First-principles data

PW6B95-D3(BJ)//ωB97X-D3(BJ) predicts that the product complex (PC) for the ligand exchange Ta(CH3)3Cl2(g) + AlH3(g) → TaH(CH3)3Cl(g) + AlH2Cl(g) (singlet) (remark: not checked against measurements) has a ΔH_298 with respect to the isolated reactants of -117.1 kJ/mol.
scalar-relativistic PBE0 gives a two-atom system of uncharged Ne and Pt in free space (lowest electronic state found, relative to the separate atoms) (remark: not checked against measurements) an interatomic potential energy U(r) at r = 0.25 Å of 7470.9 eV, an interatomic potential energy U(r) at r = 0.3 Å of 4777.3 eV, an interatomic potential energy U(r) at r = 0.35 Å of 3197.2 eV, an interatomic potential energy U(r) at r = 0.4 Å of 2228.2 eV, an interatomic potential energy U(r) at r = 0.45 Å of 1596.6 eV and an interatomic potential energy U(r) at r = 0.5 Å of 1161.4 eV.
rev-vdW-DF2//r2SCAN+rVV10 predicts that an inhibitor layer of pyrrole (bound by pyrrole → C4H4N* + ½ H2) on bare Mo(110) (1.54 nm² cell) (remark: r2SCAN+rVV10 missed its lab check on layers' densities and losses) has a reaction energy per additional molecule on increasing the coverage from 0 to 0.7 nm⁻² of -1.95 eV, a reaction energy per additional molecule on increasing the coverage from 0.7 to 1.3 nm⁻² of -2.00 eV, a reaction energy per additional molecule on increasing the coverage from 1.3 to 2 nm⁻² of -2.05 eV, a reaction energy per additional molecule on increasing the coverage from 2 to 2.6 nm⁻² of -1.91 eV, a reaction energy per additional molecule on increasing the coverage from 2.6 to 3.3 nm⁻² of -1.24 eV and a reaction energy per additional molecule on increasing the coverage from 3.3 to 3.9 nm⁻² of -0.46 eV.
ωB97M(2)//PBE0-D3(BJ) predicts that the gas-phase reaction VO(NH2)3 → VO(NH2)2 + NH2 (remark: not checked against measurements) has a bond-breaking enthalpy at 298 K of 324.5 kJ/mol.
ωB97M-V/C-PCM//B3LYP-D4 gives the aqueous oxidation of the Si-H bond of Si(SiH3)(CH3)(OH)-H (a cluster model of silicon with carbon) by H2O2 (3 further explicit waters, etchant at 1 mol/L, multistep oxidation) (remark: this method missed its lab check) a ΔG(separated reactants → reactant complex) at 25 °C of 23.8 kJ/mol, a Gibbs free energy of the intermediate (adduct) relative to the separated reactants at 25 °C of 100.7 kJ/mol, a free energy of the second transition state (H–O bond forming, Si–H and O–O bonds breaking, hydrogen transfer) with respect to the isolated reactants at 25 °C of 121.0 kJ/mol and a relative free energy of the product complex (PC) at 25 °C, with the sum of the isolated reactants set to zero of -430.2 kJ/mol.
ωB97M-V//ωB97X-D3(BJ) predicts that the gas-phase dissociation HfCpH⁻ → HfCp⁻ + H (remark: not checked against measurements) has a dissociation energy D_0 of 3.17 eV.
r2SCAN gives an O atom (bonded to 3 In and 1 Zn at 1.98 to 2.27 Å) in low-density amorphous InGaZnO4 (5.53 g/cm³) (defect-free, quenched sample 5) (remark: such values missed their lab check; a learned potential made the glass; the sign means little, as η is near 1) a NQCC C_Q for ¹⁷O of 2.06 MHz and a quadrupole asymmetry parameter η of 0.92.
harmonic transition-state theory on rev-vdW-DF2 gives the decomposition of chemisorbed or physisorbed AlH(CH3)Cl to surface-bound AlH(CH3) and Cl on Al/Ir-terminated IrAl(110) (remark: this method missed its lab check on barriers; a bond is so stretched that an adsorbate may be little more than its pieces) a log10 of the forward rate coefficient in s⁻¹ at 200 °C of 10.0, a log10 of the forward rate coefficient in s⁻¹ at 300 °C of 10.4, a log10 of the forward rate coefficient in s⁻¹ at 400 °C of 10.7 and a common logarithm of the rate constant of the back reaction in s⁻¹ per site, at 300 °C and unit coverages of 11.6.
a collision-limit estimate on ωB97M(2)//PBE0-D3(BJ) gives the gas-phase reaction ZnMe(Me-amd) → ZnMe + Me-amd (Me-amd: N,N'-dimethylacetamidinato) (remark: not checked against measurements) a maximum possible log10 k∞ at 200 °C, k∞ in s⁻¹ of -22.5, a maximum possible log10 k∞ at 300 °C, k∞ in s⁻¹ of -15.3 and a maximum possible log10 k∞ at 400 °C, k∞ in s⁻¹ of -10.3.
PBEsol ΔSCF on r2SCAN+rVV10 geometries gives a Cl atom (in Cl2HMoOS; bonded to Mo; one of 2 alike) of the adsorbed product of the step O-MoOCl3* + H2S → O-MoOCl2(SH)* + HCl (earlier: MoOCl4 binds at O-H and loses Cl as HCl) on α-cristobalite SiO2(101) with 4.9 single silanols per nm² (coverage 0.61 per nm²) (remark: its lab check passed, but had no case like this; the product may have lower forms) a Cl 2p3/2 BE (vs. E_vac of the adsorbate-free surface, one-point calibration to experiment) of 205.10 eV.
harmonic transition-state theory on optB88-vdW//rev-vdW-DF2 gives the reaction Al(CH3)2F* → Al(CH3)2* + F* on Rh(211) (remark: the same calculation in rev-vdW-DF2 missed its lab check on barriers; the barrier may be far too high, as the path may not begin at the reactant's lowest pose) a log10 of the forward rate coefficient in s⁻¹ at 200 °C of -0.3, a log10 of the forward rate coefficient in s⁻¹ at 300 °C of 2.0, a log10 of the forward rate coefficient in s⁻¹ at 400 °C of 3.7, a common logarithm of the rate constant of the back reaction in s⁻¹ per site, at 300 °C and unit coverages of 9.8 and a log10 of the reactive sticking coefficient at 300 °C of 0.0.
r2SCAN+rVV10 gives a surface Ru atom (bonded to 6 Al and 4 Ru, and to 2 C of the adsorbate; 0.2 Å above the adsorbate-free surface's top heavy atom; one of 2 alike) beside intact adsorbed aniline on clean (110) surface of RuAl (coverage 1.00 per nm²) a d_min(Ru–Al) of 2.56 angstrom, a largest bond length d(Ru–Al) of 2.70 angstrom, a minimum bond distance r_min(Ru–Ru) of 2.96 angstrom, a maximum Ru–Ru bond length of 3.10 angstrom, a distance from Ru to the nearest C atom of the adsorbate of 2.19 angstrom and a longest Ru–C(ads) bond length of 2.29 angstrom.
r2SCAN on HSE06 geometries predicts that a Pt–H defect pair (Pt_Si–H_i) in diamond cubic Si (charge 0, spin 1/2, about Cs symmetry, nucleus: Si with 4 Si at 2.35 to 2.36 Å, 3.95 Å from the atom with the most spin, mean of 2 alike) (remark: the isotropic part lacks core polarization) has an isotropic part of the ²⁹Si hyperfine tensor of -18.3 MHz and an anisotropic part b of the silicon-29 hyperfine interaction (where A∥ = a + 2b) of -3.15 MHz.
LAK + defect scattering theory gives substitutional Pt on the Al site (Pt_Al) in cubic AlNi (space group Pm-3m, no. 221) (remark: not checked against measurements) a dρ_0/dc (c → 0) of 6.17 μΩ cm per at.%.
RPBE//rev-vdW-DF2 gives the reaction Al(C2H5)2(acac)* → Al(C2H5)(acac)* + C2H5* on Al/Rh-terminated RhAl(110) (acac: acetylacetonate) (remark: DFT didn't follow the whole path) a transition-state energy relative to the gas-phase reactant of 1.35 eV.
transition-state theory on ωB97M-V//r2SCAN+rVV10 gives the reaction SiH4(g) → SiH3* + H* (dissociative adsorption; SiH3 goes to the P atom and H to the Ga atom) at the two atoms of one dimer (bare Ga and bare P) on bare GaP (001) slab with a mixed-dimer 2×4 reconstruction (2.36 nm² cell) (remark: r2SCAN+rVV10 missed its lab check on barriers) a log10(rate/s⁻¹) per free site from the gas at 1 Torr, 400 °C of -1.7, a log10(rate/s⁻¹) per free site from the gas at 1 Torr, 550 °C of -0.8, a log10(rate/s⁻¹) per free site from the gas at 1 Torr, 700 °C of -0.2 and a log10 k (s⁻¹) for barrier crossing from the adsorbed state, 400 °C of 5.9.